{"compound": "ordered In0.5GaAl0.5O3", "space_group": "C2/c", "system": "O interstitial (O_{i})", "method": "r2SCAN, against HSE06's band edges", "donor CTL below the CB minimum [eV]": 3.08, "acceptor ionisation energy (E_A − E_V) [eV]": 2.85, "deepest defect level measured from the nearest band edge [eV]": 0.99}
{"compound": "InBi3O6", "space_group": "R-3", "system": "interstitial Cu (Cu_{i})", "method": "r2SCAN, against HSE06's band edges", "donor CTL below the CB minimum [eV]": 0.91, "acceptor ionisation energy (E_A − E_V) [eV]": 2.47, "deepest defect level measured from the nearest band edge [eV]": 1.28}
{"compound": "ordered RuSe0.5S1.5", "space_group": "P21", "system": "Rh-for-Ru substitution (Rh_{Ru})", "method": "a hydrogen-like model (on r2SCAN's band mass)", "remark": "a hydrogen-like estimate", "donor CTL below the CB minimum [eV]": 0.01, "deepest defect level measured from the nearest band edge [eV]": 0.01}
{"compound": "ordered GeSe0.25S0.75", "space_group": "P-1", "system": "Sn-for-Se substitution (Sn_{Se})", "method": "r2SCAN+rVV10, against HSE06's band edges", "donor CTL below the CB minimum [eV]": 1.40, "acceptor ionisation energy (E_A − E_V) [eV]": 0.87, "deepest defect level measured from the nearest band edge [eV]": 0.76, "defect PL peak position [eV]": 0.66, "classical barrier for nonradiative carrier capture [eV]": 0.50}
{"compound": "Ba3SiS5", "space_group": "Pnma", "system": "P-for-S substitution (P_{S})", "method": "r2SCAN+rVV10, against HSE06's band edges", "donor CTL below the CB minimum [eV]": 2.26, "acceptor ionisation energy (E_A − E_V) [eV]": 1.56, "deepest defect level measured from the nearest band edge [eV]": 1.56}
{"compound": "baddeleyite-type HfO2", "system": "interstitial H (H_{i})", "method": "r2SCAN, against HSE06's band edges", "donor CTL below the CB minimum [eV]": 1.80, "deepest defect level measured from the nearest band edge [eV]": 1.80, "acceptor ionisation energy (E_A − E_V) [eV]": 3.89, "E_f(H_i⁺) at the VBM referenced to H2(g) [eV]": -1.74}
{"compound": "ZrSe2", "space_group": "P-3m1", "system": "interstitial Cd", "method": "a hydrogen-like model (on r2SCAN+rVV10's band mass)", "remark": "a hydrogen-like estimate", "donor CTL below the CB minimum [eV]": 0.01, "deepest defect level measured from the nearest band edge [eV]": 0.03}
{"compound": "ferroelectric orthorhombic ZrO2", "system": "interstitial Na (Na_{i})", "method": "r2SCAN, against HSE06's band edges", "donor CTL below the CB minimum [eV]": 0.65, "acceptor ionisation energy (E_A − E_V) [eV]": 4.90, "deepest defect level measured from the nearest band edge [eV]": 0.65}
{"compound": "ordered MgTe0.5Se0.5", "space_group": "R3m", "system": "interstitial Na (Na_{i})", "method": "a hydrogen-like model (on r2SCAN+rVV10's band mass)", "remark": "a hydrogen-like estimate", "donor CTL below the CB minimum [eV]": 0.06, "deepest defect level measured from the nearest band edge [eV]": 0.06}
{"compound": "zinc-blende CdS", "space_group": "F-43m", "system": "interstitial Na", "method": "a hydrogen-like model (on r2SCAN's band mass)", "remark": "a hydrogen-like estimate", "donor CTL below the CB minimum [eV]": 0.03, "deepest defect level measured from the nearest band edge [eV]": 0.03}
{"compound": "Cd2HgO3", "space_group": "R-3m", "system": "N-for-O substitution (N_{O})", "method": "r2SCAN, against HSE06's band edges", "donor CTL below the CB minimum [eV]": 0.53, "deepest defect level measured from the nearest band edge [eV]": 0.53}
{"compound": "ZrMgO3", "space_group": "R3c", "system": "interstitial Na (Na_{i})", "method": "r2SCAN, against HSE06's band edges", "donor CTL below the CB minimum [eV]": 0.99, "deepest defect level measured from the nearest band edge [eV]": 0.99}
{"compound": "HgZn3Se4", "space_group": "Pmn21", "system": "Ge on Se's site", "method": "r2SCAN+rVV10, against HSE06's band edges", "donor CTL below the CB minimum [eV]": 0.52, "acceptor ionisation energy (E_A − E_V) [eV]": 1.17, "deepest defect level measured from the nearest band edge [eV]": 0.52}
{"compound": "ordered Hg0.25Cd0.75S", "space_group": "P-43m", "system": "Li-for-Hg substitution (Li_{Hg})", "method": "r2SCAN+rVV10, against HSE06's band edges", "donor CTL below the CB minimum [eV]": 1.58, "acceptor ionisation energy (E_A − E_V) [eV]": 0.09, "deepest defect level measured from the nearest band edge [eV]": 0.09}
{"compound": "ordered CdTe0.5Se0.5", "space_group": "P-4m2", "system": "P-for-Se substitution (P_{Se})", "method": "r2SCAN+rVV10, against HSE06's band edges", "donor CTL below the CB minimum [eV]": 1.35, "acceptor ionisation energy (E_A − E_V) [eV]": 0.15, "deepest defect level measured from the nearest band edge [eV]": 0.15, "defect PL peak position [eV]": 1.13, "classical barrier for nonradiative carrier capture [eV]": 4.42}
{"compound": "ScYO3", "space_group": "Ibca", "system": "interstitial Cu (Cu_{i})", "method": "r2SCAN, against HSE06's band edges", "donor CTL below the CB minimum [eV]": 0.99, "acceptor ionisation energy (E_A − E_V) [eV]": 4.62, "deepest defect level measured from the nearest band edge [eV]": 1.61}